First-principles data

| Compound | Space group | Case | Functional | Remark | Result |
|---|---|---|---|---|---|
| cubic perovskite CsCaCl3 | - | - | PBEsol | without LO-TO splitting | ω_max(Γ) 268 cm^-1 |
| Ag-In compound Ag5In | No. 189 | - | HSE06 | - | average volume per atom 18.3 A^3/atom |
| tin lead hafnium oxide SnPbHf2O6 | No. 160 | - | r²SCAN | - | average high-frequency dielectric constant 5.250; direction-averaged n(0) 2.291 |
| MgZn3Se2Te2 | P3m1 | -3.6% biaxial strain in the (0001) plane, other dimensions held | PBEsol | - | computed smallest direct gap 0.662 eV |